First-principles data

Compound, Space group, Theory, Remark, Highest optical phonon frequency at Γ [cm-1]
Fe2CoNi, "Cmmm, No. 65", MACE-MPA-0 (machine-learned potential), without LO-TO splitting, 249